## gas-phase electron-impact dissociative ionization Al(AsH$_{3}$) + e⁻ → Al⁺ + AsH$_{3}$ + 2e⁻
B2GP-PLYP-D3(BJ)//ωB97X-D3(BJ) results
remark: not checked against measurements
E$_{th}$ (thermochemical, 0 K): 6.12 eV

## gaseous IrH(C2H4)Cp(OH)
ωB97X-D3(BJ) results
dipole moment: 3.56 D

## indium zinc oxide (amorphous, 1 In per 5 Zn), O atom (bonded to 1 In and 3 Zn; 3.46 Å from the defect) at interstitial H (charge -1; as a hydroxyl; nearest metals Zn at 2.4 Å, Zn at 2.5 Å, Zn at 2.5 Å, Zn at 2.6 Å and Zn at 2.7 Å)
r2SCAN results
remark: such values missed their lab check; a learned potential made the glass; metals trap two of the electrons, and in HSE06 such forms are almost never as stable as charge +1; includes a lasting rearrangement of the glass
C_Q (e²qQ/h) of ¹⁷O: -1.85 MHz
asymmetry η$_{Q}$ of the quadrupole coupling tensor: 0.85

## bare W(110), reaction MoCp2H2 → MoH(C5H5)2* + H* (MoCp2H2 = bis(cyclopentadienyl)dihydridomolybdenum), 1.13 nm² cell
RPBE//r²SCAN+rVV10 results
remark: r2SCAN+rVV10 missed its lab check on barriers; the adsorbed molecule has a nearly broken bond
ΔE‡ (from the adsorbed state): 0.35 eV

## B33 ZrAl
r2SCAN results
remark: not checked against measurements
Zr s-state weight in the summed PDOS at E$_{F}$: 1 %
Zr p contribution to the projected density of states at the Fermi level: 2 %
percentage Zr d character of the projected density of states at the Fermi level: 80 %
Al s-state weight in the summed PDOS at E$_{F}$: 2 %
Al p contribution to the projected density of states at the Fermi level: 14 %
percentage Al d character of the projected density of states at the Fermi level: 1 %

## TiN(100) (clean surface), reaction WF6 → WF5* + F* at a full inhibitor layer of acetylacetone (enol) (bound by Hacac → C5H7O2* + ½ H2; 3.4 per nm²), less one molecule per cell,, 1.78 nm² cell, gas at 10 Pa
transition-state theory on r²SCAN+rVV10 results
remark: not checked against measurements; from a constrained structure, not a true saddle; the rate leaves out the wait in a deeper state, so may be far too fast; the top may be a constrained point on the way into the layer; with estimated vibrations
log10(k$_{rev}$/s⁻¹) at 400 °C: -7.8
log10 of the probability of reaction per gas-surface collision at 400 °C: 0.0

## am-InGaZnO$_{4}$ with a surface OH concentration of 6.9 per nm², surface Ga atom (bonded to 3 O, and to F of the adsorbate; 1.5 Å below the adsorbate-free surface's top heavy atom) beside reacted NF3 (split into FNO (with O from the slab, with no bond to the surface), F (on Ga and Zn) and F (on Ga)), coverage 0.86 per nm²
HSE06 ΔSCF on r²SCAN+rVV10 geometries results
remark: its lab check passed, but had no case like this; one small patch, and a learned potential made the glass; the surface is metastable, as it has a lower form; other products may be lower
binding energy offset of the gallium 2p3/2 photoemission peak from the substrate's own peak: 0.82 eV

## Co(0001) with adsorbed CNH$_{2}$
rev-vdW-DF2 results
total net Bader charge summed over the adsorbate atoms: -0.29 e
ΔΦ$_{ads}$ at an area of 0.85 nm² per adsorbate: -0.96 eV
highest adsorbate normal-mode frequency (harmonic approximation): 3520 cm^-1

## aqueous [Sb(C3H2O4)(OH)2(H2O)]⁻, seesaw, singlet, ligand bound by 1 carboxyl O; ligand, in any protonation state: malonate
B3LYP-D4/C-PCM with 12 explicit outer waters results
d$_{av}$(Sb–O_carboxyl): 2.104 angstrom
⟨r(Sb–O$_{OH}$)⟩: 2.032 angstrom
mean Sb–O(water) bond distance: 2.704 angstrom
no. of H-bonds donated to outer H₂O: 2
number of H-bonds accepted from outer-shell waters: 8

## gas-phase dissociation RuCp(SiH3)(CO)2 → RuCp(SiH3)(CO) + CO
PBE0-D3(BJ)//ωB97X-D3(BJ) results
remark: not checked against measurements
0 K bond dissociation energy: 2.09 eV

## reaction W(O)H⁺(g) → WH⁺(g) + O(g)
ωB97M-V//ωB97X-D3(BJ) results
remark: not checked against measurements
dissociation energy at 0 K: 7.09 eV

## scission of a ring bond in cyclo[CCCCHCHCH]*, yielding CCHCHCHCC*, on Ru(10$\bar{1}$5)
harmonic transition-state theory on optB88-vdW//rev-vdW-DF2 results
remark: the same calculation in rev-vdW-DF2 missed its lab check on barriers; no saddle, as the path falls straight to the products
log10 of the forward rate coefficient in s⁻¹ at 200 °C: 8.0
log10 of the forward rate coefficient in s⁻¹ at 300 °C: 8.8
log10 of the forward rate coefficient in s⁻¹ at 400 °C: 9.4
lg(k$_{rev}$/s⁻¹) at 300 °C: 0.3